When a single Au adatom on Al(111) under 3% of biaxial tension is calculated with RPBE (remark: not checked against measurements), the hopping barrier along the easiest diffusion direction is 0.110 eV and the E_exch, barrier for swapping with a top-layer atom is 0.343 eV.
We ran r²SCAN+rVV10 on a single In adatom on Ru(0001), with a full layer of H in fcc hollows (remark: this method missed its lab check on barriers) and found that its hopping barrier along the easiest diffusion direction is 0.078 eV.
We ran RPBE on a Sn monomer on Ta(100) (remark: the same calculation in r2SCAN+rVV10 missed its lab check on barriers) and found that its hopping barrier along the easiest diffusion direction is 1.481 eV and its E_exch, barrier for swapping with a top-layer atom is 2.025 eV.
When a Cl monomer on Au(111) is calculated with r²SCAN+rVV10 (remark: this method missed its lab check on barriers), the hopping barrier along the easiest diffusion direction is 0.054 eV.